Simulation summary

Q: What does r2SCAN+rVV10 give for Rb3KAg2P2 [Pm]?
A: The calculated band-gap energy is 1.4 eV.

Q: What does DFT (r2SCAN) give for Gd2Ir2Cu [No. 71]?
A: The unsigned quadrupole coupling constant (QCC) of Cu is 34.3 MHz and the highest NQR transition frequency for Cu is 17.3 MHz.

Q: What does DFT (r2SCAN) give for BaSrAuZn [No. 38]?
A: The imaginary part of the interband dielectric function at 3 eV is 4.1 and the imaginary part of the interband dielectric function at 5 eV is 4.2.

Q: What does DFT (r2SCAN) give for Ca2RuGa3 [P63/mmc]?
A: The absorptive part ε_2 of the interband dielectric function averaged from 800 to 2500 nm is 30.

Task: estimate the DFT (r2SCAN) result for La2PdZrS5 [No. 36].
Answer: mean Bader atomic volume of lanthanum 20.5 Å3, mean Bader atomic volume of palladium 18.4 Å3, mean Bader atomic volume of zirconium 12.9 Å3 and mean Bader atomic volume of sulfur 24.4 Å3

Task: estimate the DFT (r2SCAN) result for LaBN2 [No. 2].
Answer: mean Bader atomic volume of lanthanum 18.6 Å3, mean Bader atomic volume of boron 2.1 Å3 and mean Bader atomic volume of nitrogen 15.1 Å3

Q: What does DFT (r2SCAN) give for AgGa2S4 [No. 111]?
A: The average volume per atom is 22 Å³/atom.

Q: What does DFT (r2SCAN) give for Ba3SrCa3 [No. 191]?
A: The Ca–Ca nearest-neighbor distance is 3.83 Å, the Sr–Sr nearest-neighbor distance is 3.83 Å and the Ba–Ba nearest-neighbor distance is 3.86 Å.